adsorbate-free Ti (0001) facet, surface Ti atom (bonded to 9 Ti, and to 2 O of the adsorbate; 0.2 Å above the adsorbate-free surface's top heavy atom; one of 2 alike) beside reacted RuO4 (split into ORu (on Ti) and 3 × O (on Ti)), coverage = 0.84/nm2
functional: r2SCAN+rVV10
remark: other products may be lower
smallest bond length d(Ti–Ti): 2.85 angstrom
largest bonded Ti–Ti distance: 3.05 angstrom
minimum substrate–adsorbate bond length d(Ti–O): 1.92 angstrom
maximum Ti–O bond distance to the adsorbate: 1.93 angstrom